First-principles data

rMS-RPBEl gives magnesium replacing tin in Cu3Sn (P63/mmc, hexagonal) (on 1 of 6 sublattice sites) a density of states within about 0.4 eV of the Fermi level of 0.288 states/eV per atom.

DFT-r2SCAN predicts that HfPdCuGa (F-43m) has a density of states within about 0.4 eV of the Fermi level of 0.349 states/eV per atom.

optB88-vdW predicts that platinum replacing silver in Y2AgSn (P4/mmm, tetragonal) (x_Pt = 25%) has a density of states within about 0.4 eV of the Fermi level of 0.731 states/eV per atom.

DFT-PBEsol gives Sr3Ca5 (R-3m) a density of states within about 0.4 eV of the Fermi level of 1.218 states/eV per atom.

vdW-DF2 gives TaNb2Fe8Al (P3m1) a density of states within about 0.4 eV of the Fermi level of 1.236 states/eV per atom, a spin polarisation near the Fermi level of -5.32 % and a largest spin moment on one atom of 1.441 μB.

DFT (LDA) gives sodium replacing hafnium in HfNi2Si2 (I4/mmm, tetragonal) (on 1 of 5 sublattice sites) a density of states within about 0.4 eV of the Fermi level of 0.564 states/eV per atom.

DFT (LDA) gives silver replacing magnesium in MgIn2 (I4/mmm, tetragonal) (on 1 of 9 sublattice sites) a density of states within about 0.4 eV of the Fermi level of 0.429 states/eV per atom.

DFT-r2SCAN predicts that D019 MoCo3 (P63/mmc) has a density of states within about 0.4 eV of the Fermi level of 0.726 states/eV per atom, a spin polarisation near the Fermi level of -2.37 % and a largest spin moment on one atom of 0.830 μB.

MS2 gives BaSrMg2Si2 (P4mm, tetragonal) a density of states within about 0.4 eV of the Fermi level of 0.109 states/eV per atom.

r2SCAN+rVV10 gives the neutral aluminum self-interstitial in RhCo2Al4 (R-3m, rhombohedral) (supercell size: 28 atoms) a density of states within about 0.4 eV of the Fermi level of 0.363 states/eV per atom.

DFT-r2SCAN gives the neutral palladium vacancy (site 4 of 7) in Pt3Pd13 (Amm2, orthorhombic) (supercell size: 32 atoms) a density of states within about 0.4 eV of the Fermi level of 1.593 states/eV per atom.

DFT-PBEsol gives Y2Co3ZnGe4 (P-4m2) a density of states within about 0.4 eV of the Fermi level of 0.710 states/eV per atom, a spin polarisation near the Fermi level of -10.44 % and a largest spin moment on one atom of 0.539 μB.

MS-B86bl predicts that indium replacing copper (12-fold site) in eta-Ti3Cu3O (on 1 of 12 sublattice sites) (remark: doubtful: the average over energy may be far from the value at the Fermi level itself, and can even change the other way) has a density of states within about 0.4 eV of the Fermi level of 0.846 states/eV per atom.

DFT-HSE06 gives selenium replacing carbon in Ti2AlC MAX phase (P63/mmc, hexagonal) (on 1 of 8 sublattice sites) a density of states within about 0.4 eV of the Fermi level of 0.331 states/eV per atom.

HSE06+D3(BJ) gives bromine replacing tellurium (site 2 of 3) in HfPd2Te6 (P-3m1, trigonal) (on 1 of 24 sublattice sites) a density of states within about 0.4 eV of the Fermi level of 0.342 states/eV per atom.

r2SCAN+SOC gives BaCo2Ga9 (P6/mmm, hexagonal) a density of states within about 0.4 eV of the Fermi level of 0.190 states/eV per atom.

N12 predicts that neutral palladium on the scandium site (next to 8 Pd and 6 Sc) in Sc4IrPd3 (P4/mmm, tetragonal) (supercell size: 32 atoms) has a density of states within about 0.4 eV of the Fermi level of 0.663 states/eV per atom.

DFT-PBEsol predicts that neutral germanium on the platinum site (site 3 of 3) in Ca2Pt4NiGe3 (P-4m2, tetragonal) (supercell size: 30 atoms) has a density of states within about 0.4 eV of the Fermi level of 0.569 states/eV per atom.

mBEEF predicts that TiPtSi (P63mc, hexagonal) has a density of states within about 0.4 eV of the Fermi level of 0.386 states/eV per atom.

HISS predicts that Ta2Nb3C2N3 (P3m1, trigonal) has a density of states within about 0.4 eV of the Fermi level of 0.359 states/eV per atom.

DFT-r2SCAN gives Sc4As2SbSe (P2/m, monoclinic) a density of states within about 0.4 eV of the Fermi level of 0.316 states/eV per atom.

N12 gives Pt3Ni4Al7 (P4/mmm, tetragonal) a density of states within about 0.4 eV of the Fermi level of 0.396 states/eV per atom.

optB88-vdW predicts that Te substituting for S in Cu3AlS4 (I-42m) (1 in 16) has a density of states within about 0.4 eV of the Fermi level of 0.613 states/eV per atom.

DFT-PBEsol predicts that the neutral calcium self-interstitial in Ca3Pd2In3Ge (P31m, trigonal) (supercell size: 27 atoms) has a density of states within about 0.4 eV of the Fermi level of 0.431 states/eV per atom.

BLYP predicts that zinc replacing nickel in LaNi2Al5 (Immm, orthorhombic) (on 1 of 8 sublattice sites) has a density of states within about 0.4 eV of the Fermi level of 0.348 states/eV per atom.

r2SCAN+SOC gives the neutral magnesium vacancy in MgTiPt6 (P4/mmm, tetragonal) (supercell size: 32 atoms) a density of states within about 0.4 eV of the Fermi level of 0.653 states/eV per atom.

AM05 gives Au2Ag2In (R3m) a density of states within about 0.4 eV of the Fermi level of 0.317 states/eV per atom.

DFT (LDA) predicts that Sr2Ir3Rh (R-3m, rhombohedral) has a density of states within about 0.4 eV of the Fermi level of 1.102 states/eV per atom.

DFT-r2SCAN gives CrFeNi6 (P4/mmm, tetragonal) a density of states within about 0.4 eV of the Fermi level of 0.856 states/eV per atom, a spin polarisation near the Fermi level of 13.82 % and a largest spin moment on one atom of 3.205 μB.

DFT (LDA) predicts that vanadium replacing titanium in TiCo4Au (F-43m, cubic) (on 1 of 4 sublattice sites) (remark: doubtful) has a density of states within about 0.4 eV of the Fermi level of 1.369 states/eV per atom, a spin polarisation near the Fermi level of -57.44 %, a net spin moment of the cell of 16.78 μB and a largest spin moment on one atom of 1.249 μB.

DFT-r2SCAN predicts that indium replacing molybdenum in SrMoF6 (R-3, rhombohedral) (on 1 of 4 sublattice sites) (remark: doubtful: the cells may differ in a second way, such as a distortion that only some of them made, so their differences needn't come from the stated change) has a density of states within about 0.4 eV of the Fermi level of 0.250 states/eV per atom.

DFT-PBEsol gives the neutral tin vacancy in Pd2CuSn (P4/mmm, tetragonal) (supercell size: 32 atoms) a density of states within about 0.4 eV of the Fermi level of 0.379 states/eV per atom.